Simulation summary

According to ωB97M-V/SMD//B3LYP-D4, neutral hydrolysis of the Sn–N bond of Sn(OH)3-NHSn(OH)3 (a model cluster for the oxidized tin nitride surface) in water (model with 3 extra explicit waters, bond hydrolysis in pure water) (remark: this method missed its lab check; includes the metal's uptake of water; the metal may hold too few waters; forms with a further bridge, which can be much lower, were left out) has a Gibbs energy of the reactant complex relative to the separated reactants (25 °C) of -107.5 kJ/mol and a Gibbs energy of the product complex relative to the separated reactants (25 °C) of -110.9 kJ/mol.

At the LC-ωPBE-D3(BJ)/SMD//B3LYP-D4 level, the tin-oxo resist model compound Sn(CH3)(OH)2-OSn(OH)2CH3 undergoing Sn–O cleavage by H3PO4 in aqueous medium (microsolvated by 3 extra waters, 1 mol/L etchant, metal binds the entering ligand first) (remark: this method missed its lab check; includes the metal's uptake of water; the metal may hold too few waters; forms with a further bridge, which can be much lower, were left out) shows a Gibbs energy of the reactant complex relative to the separated reactants (25 °C) of -45.8 kJ/mol, a Gibbs energy of the intermediate relative to the separated reactants (with the bond whole and a new group other than water on the metal, 25 °C) of -49.9 kJ/mol and a Gibbs energy of the product complex relative to the separated reactants (25 °C) of -40.6 kJ/mol.

At the r2SCAN-D4/SMD//B3LYP-D4 level, the aqueous cleavage of the Ga-N bond of GaCl2(H2O)-NH2 (a cluster model of GaN) by acid hydrolysis with H3O⁺ (3 further explicit waters, etchant at 1 mol/L, hydrolysis) (remark: this method missed its lab check; includes the metal's uptake of water; the metal may hold too few waters) shows a Gibbs energy of the reactant complex relative to the separated reactants (25 °C) of 11.7 kJ/mol.

According to PBE0-D3(BJ)/SMD//B3LYP-D4, the Ge–Si bond oxidation reaction between GeH2(OH)-SiH3 (cluster representation of SiGe) and the aqueous H2O2/HCl system (stepwise oxidation mechanism, with 3 additional explicit waters, etchant as a preformed complex at 1 M) (remark: this method missed its lab check) has a Gibbs energy of the reactant complex relative to the separated reactants (25 °C) of 8.3 kJ/mol, a Gibbs energy of the first intermediate relative to the separated reactants (with the bond whole, 25 °C) of 63.6 kJ/mol, a Gibbs energy of the second intermediate relative to the separated reactants (with the bond broken and nothing in its place, 25 °C) of 59.4 kJ/mol, a Gibbs energy of the third transition state relative to the separated reactants (Ge-O forms, O-O breaks and H transfer, 25 °C) of 87.5 kJ/mol and a Gibbs energy of the product complex relative to the separated reactants (25 °C) of -431.4 kJ/mol.

According to ωB97M-V/SMD//B3LYP-D4, the aqueous cleavage of the Ge-Ge bond of GeH2(GeH3)-GeH3 (a cluster model of germanium) by F⁻ (6 further explicit waters, etchant at 1 mol/L, direct path with no adduct) (remark: this method missed its lab check) has a Gibbs energy of the reactant complex relative to the separated reactants (25 °C) of 19.6 kJ/mol, a Gibbs energy of the first intermediate relative to the separated reactants (with the bond broken and a new group on the center, 25 °C) of 129.1 kJ/mol, a Gibbs energy of the second intermediate relative to the separated reactants (with the bond broken and a new group on the center, 25 °C) of 123.7 kJ/mol, a Gibbs energy of the third transition state relative to the separated reactants (H transfer, 25 °C) of 145.6 kJ/mol and a Gibbs energy of the product complex relative to the separated reactants (25 °C) of 50.0 kJ/mol.

At the ωB97M-V/C-PCM//B3LYP-D4 level, the aqueous etch step in which H2O cleaves the Ge-Ge bond of Ge(GeH3)2(OH)-GeH3 (cluster model of Ge) with assistance from NH3 (3 added explicit waters, c(etchant) = 1 mol/L, along the associative path) (remark: this method missed its lab check) shows a Gibbs energy of the reactant complex relative to the separated reactants (25 °C) of 27.3 kJ/mol, a Gibbs energy of the first intermediate relative to the separated reactants (adduct, 25 °C) of 67.2 kJ/mol, a Gibbs energy of the second transition state relative to the separated reactants (Ge-Ge breaks, 25 °C) of 100.6 kJ/mol, a Gibbs energy of the second intermediate relative to the separated reactants (with the bond broken and a new group on the center, 25 °C) of 95.0 kJ/mol, a Gibbs energy of the third transition state relative to the separated reactants (H transfer, 25 °C) of 119.2 kJ/mol and a Gibbs energy of the product complex relative to the separated reactants (25 °C) of 19.2 kJ/mol.

At the PBE0-D3(BJ)/SMD//B3LYP-D4 level, the splitting of Zn(OH)(H2O)2-OZn(OH)(H2O)2 at the Zn-O linkage by aqueous HCl etchant (cluster model for IGZO, ITO and other In, Ga, Zn or Sn oxides) (route starting with metal binding of the new group, in 1 M pre-associated etchant with 3 extra explicit solvent waters) (remark: this method missed its lab check; includes the metal's uptake of water; the metal may hold too few waters; forms with a further bridge, which can be much lower, were left out) shows a Gibbs energy of the reactant complex relative to the separated reactants (25 °C) of -54.4 kJ/mol, a Gibbs energy of the intermediate relative to the separated reactants (with the bond whole and a new group other than water on the metal, 25 °C) of -83.8 kJ/mol and a Gibbs energy of the second transition state relative to the separated reactants (Zn-O breaks, 25 °C) of -43.5 kJ/mol.

According to ωB97M-V/SMD//B3LYP-D4, the aqueous cleavage of the Si-Si bond of SiH(OSiH3)(SiH3)-SiH3 (a cluster model of silicon's native oxide) by HF2⁻ with NH4⁺ (with 3 extra water molecules treated explicitly, 1 mol L⁻¹ preassembled etchant, via an associative pathway) (remark: this method missed its lab check) has a Gibbs energy of the reactant complex relative to the separated reactants (25 °C) of 34.2 kJ/mol, a Gibbs energy of the first transition state relative to the separated reactants (Si-F forms and 2 H transfers, 25 °C) of 47.5 kJ/mol, a Gibbs energy of the first intermediate relative to the separated reactants (adduct, 25 °C) of 38.0 kJ/mol, a Gibbs energy of the second transition state relative to the separated reactants (Si-Si breaks, 25 °C) of 79.9 kJ/mol, a Gibbs energy of the second intermediate relative to the separated reactants (with the bond broken and a new group on the center, 25 °C) of 67.1 kJ/mol and a Gibbs energy of the third transition state relative to the separated reactants (Si-F forms and 3 H transfers, 25 °C) of 76.3 kJ/mol.

According to r2SCAN-D4/SMD//B3LYP-D4, hydrolysis of Si(C2H5)(CH3)2-OSiH3 at the Si-O bond by H2O in water (cluster model of a silylated oxide or low-k film) (pure water, 3 explicit water molecules added, direct reaction, no adduct formed) (remark: this method missed its lab check) has a Gibbs energy of the reactant complex relative to the separated reactants (25 °C) of 18.8 kJ/mol, a Gibbs energy of the transition state relative to the separated reactants (Si-O forms and Si-O breaks, 25 °C) of 132.7 kJ/mol and a Gibbs energy of the product complex relative to the separated reactants (25 °C) of 24.5 kJ/mol.

According to PBE0-D3(BJ)/SMD//B3LYP-D4, the aqueous reaction of water with the SiO2 model cluster Si(OH)2F-OSi(OH)3 that breaks the Si–O bond (+4 explicit H2O, pure H2O, associative) (remark: this method missed its lab check) has a Gibbs energy of the reactant complex relative to the separated reactants (25 °C) of -4.2 kJ/mol, a Gibbs energy of the first transition state relative to the separated reactants (Si-O forms, 25 °C) of 35.7 kJ/mol, a Gibbs energy of the first intermediate relative to the separated reactants (adduct, 25 °C) of 31.3 kJ/mol, a Gibbs energy of the second transition state relative to the separated reactants (H transfer, 25 °C) of 39.0 kJ/mol, a Gibbs energy of the second intermediate relative to the separated reactants (adduct, 25 °C) of 38.0 kJ/mol and a Gibbs energy of the third transition state relative to the separated reactants (H transfer, 25 °C) of 47.7 kJ/mol.

At the PBE0-D3(BJ)/SMD//B3LYP-D4 level, the aqueous cleavage of the Si-B bond of Si(OH)3-BH3⁻ (a cluster model of boron-doped silicon) by F⁻ (dissociative route in 1 M etchant with 3 extra explicit solvent waters) (remark: this method missed its lab check; continuum solvation is poor at so high a charge) shows a Gibbs energy of the reactant complex relative to the separated reactants (25 °C) of 30.3 kJ/mol, a Gibbs energy of the first transition state relative to the separated reactants (H transfer, 25 °C) of 142.3 kJ/mol, a Gibbs energy of the first intermediate relative to the separated reactants (with the bond whole, 25 °C) of 57.5 kJ/mol, a Gibbs energy of the second transition state relative to the separated reactants (3 H transfers, 25 °C) of 79.0 kJ/mol, a Gibbs energy of the second intermediate relative to the separated reactants (with the bond broken and nothing in its place, 25 °C) of 57.9 kJ/mol and a Gibbs energy of the third transition state relative to the separated reactants (Si-F forms, 25 °C) of 89.5 kJ/mol.

At the ωB97M-V/C-PCM//B3LYP-D4 level, the aqueous cleavage of the Si-C bond of Si(OH)3-CH3 (a cluster model of a low-k organosilicate) by HF2⁻ (4 further explicit waters, etchant at 1 mol/L, associative path) (remark: this method missed its lab check) shows a Gibbs energy of the reactant complex relative to the separated reactants (25 °C) of 4.7 kJ/mol, a Gibbs energy of the first transition state relative to the separated reactants (Si-F forms, 25 °C) of 63.7 kJ/mol, a Gibbs energy of the intermediate relative to the separated reactants (adduct, 25 °C) of 40.5 kJ/mol, a Gibbs energy of the second transition state relative to the separated reactants (Si-C breaks and H transfer, 25 °C) of 152.8 kJ/mol and a Gibbs energy of the product complex relative to the separated reactants (25 °C) of -96.6 kJ/mol.